Computed values

Bi2Ag3In2 in C2/m
functional: DFT-r2SCAN
remark: doubtful: it includes the strain energy of another functional's geometry
formation enthalpy: 0.1 eV per atom